Within GGA-PBEsol, monoclinic Cd3SnTe3S [No. 8] (keeping the Pb3SnTe3S lattice) is found to have a mean electron mass of 0.11 electron masses.